Benchmark for UPt4Au (F-43m)

Band gap. In the lab it is 0 eV (a metal, no gap). Calculations give 0.00 eV with WC, 0.00 eV with MS1, 0.00 eV with r²SCAN, 0.00 eV with PBEsol+SOC and 0.00 eV with PBEsol.